Calculated properties

The (0001) surface of SiGe in R-3m (6.5 Å film, hydrogen-capped) was studied in r²SCAN, where its electron affinity equals 3.35 eV.
ordered Ge1.5Si1.5N4 in No. 6 was studied in PBE, where its lattice constant a equals 7.872 Å, its lattice constant b equals 3.017 Å, its lattice constant c equals 7.901 Å and its β of the conventional cell equals 119.7 °.
WMoSeS3 in No. 156 was studied in GFN1-xTB (tight binding), where its shear modulus (Hill average) equals 30.53 GPa, its Young's modulus (Hill average) equals 77.76 GPa, its energy of mixing from WMoSe4 and WMoS4 in the P-6m2 structure equals -29.96 meV/atom and its Poisson's ratio (Hill average) equals 0.273.
Substitutional In on the Si site (site 2 of 3) in SiC in No. 44 (1 out of 15) was studied in PBE, where its computed widest gap near the Fermi level equals 0.251 eV and its computed gap between filled and empty levels equals 0.000 eV. Experiment gives undoped SiC (2H, P63mc) a band gap of 3.3 eV (298 K, indirect, approximate).
The (010) facet of In2GaSb2Bi in No. 44 (9.2 Å slab) was studied in PBEsol, where its mean distance to the nearest neighbour equals 2.758 Å, its distance between the film's outermost nuclei equals 7.563 Å and its shortest distance between two atoms equals 2.693 Å.
The (110) facet of CoAgAl2 in No. 123 (8.1 Å slab) was studied in LDA, where its magnetic moment equals 0.00 μB per atom.
The (11-20) facet of HfTiVN3 in No. 156 (7.7 Å slab) was studied in PBE (remark: doubtful), where its mean distance to the nearest neighbour equals 2.015 Å, its distance between the film's outermost nuclei equals 6.270 Å and its shortest distance between two atoms equals 1.905 Å.
The (100) facet of polar orthorhombic ZrO2 (13.3 Å slab) was studied in r2SCAN+rVV10, where its ionization energy equals 7.60 eV.
Within MACE-MPA-0 (machine-learned potential), a neutral Ti vacancy in TiAlO3 in No. 161 (40-atom supercell, referenced to the pure elements) is found to have a formation energy of 0.08 eV.
Within PBEsol, substitutional Au on the Ru site (next to 6 Pt and 6 Ru) in Ru2Pt in No. 155 (1 out of 16) is found to have a substitution energy of 1.30 eV.
A 2D slab of In2GaSe3 was studied in PET-OMAD-S (machine-learned potential), where its formation energy equals -0.48 eV per atom.
Within LDA, the (11-20) facet of Si2CGe in No. 156 (5.2 Å slab) is found to have a work function of 5.07 eV.